Simulation summary

formula; symmetry; case; theory; remark; energy of formation [eV/atom]
SrLa2O4; C2/m, No. 12; -; r²SCAN; doubtful: it includes the strain energy of another functional's geometry; -3.40
TiMo2Pt; F-43m; -; r²SCAN; -; -0.25
Li4BaBi2; R-3m, No. 166; -; r²SCAN; -; -0.83
MgZn3S4; P-43m, No. 215; -; PBEsol; -; -0.97
Na2Be2SbAs; P-6m2, No. 187; 1 + 1 superlattice; PET-MAD-S 1.6 (machine-learned potential); -; -0.38
Hf2PdH2; I4/mmm, No. 139; -; r2SCAN+SOC; -; -0.56
LaCo2SiAs; I4mm, No. 107; -; PBEsol; -; -0.80
SrSn4Se5; Immm, No. 71; -; OFR2; doubtful: it includes the strain energy of another functional's geometry; -0.75
ScZrIr2; Cmmm, No. 65; -; optB88-vdW; -; -1.01
TiNbAl; P63/mmc, No. 194; -; rev-vdW-DF2; doubtful: it includes the strain energy of another functional's geometry; -0.33
Ti3IrAgIn3; P-6, No. 174; -; PBEsol; -; -0.35
Ti2Hf3CN4; P-6m2, No. 187; -; PBEsol; -; -1.23
As4Se3SBr4; Cm, No. 8; -; LDA; -; -0.45
VRuFe4; F-43m, No. 216; -; r²SCAN; doubtful; 0.04
Mg3ZnSeTe3; Cm, No. 8; -; vdW-DF3-opt2; doubtful: it includes the strain energy of another functional's geometry; -0.83
Pd4InGa3Sn4; P-43m, No. 215; -; PET-OMat-S (machine-learned potential); -; -0.41
AgCuBr6; P312, No. 149; -; r²SCAN; -; -0.24
LaAuIn5; P4/mmm, No. 123; -; HSE06; -; -0.43
Lu3InC2F4; Cm, No. 8; -; r²SCAN; -; -2.34
Ga4P2BiSb; P-4m2, No. 115; -; MS0; -; -0.14
Be2Ge2PBi2As; P1, No. 1; -; PET-OMat-S (machine-learned potential); -; 0.05
NaGaAsH; P3m1; -; RPA@r2SCAN; -; -0.42
Mn2CoB2; Cmmm; -; RPA@PBEsol; doubtful: it includes the strain energy of another functional's geometry; -0.33
RbLi2Sb; R-3m, No. 166; -; r²SCAN; -; -0.70
HgIn2Se4; P-42m, No. 111; -; HSE06; -; -0.58
stannite CuZn2InS4; -; -; TM; -; -0.62
Zr3InC; Pm-3m, No. 221; -; HSE06; -; -0.66
HfSnSi2O8; I-4m2, No. 119; -; PBEsol; -; -2.71
LuSH; P-6m2, No. 187; -; LDA; -; -1.72
Ti2MoSn; Cmcm, No. 63; -; r2SCAN+SOC; -; -0.38
M'-LuTaO4; -; -; r2SCAN+D3(BJ); -; -3.56
HfTi3Al2; P-3m1, No. 164; -; r²SCAN; -; -0.35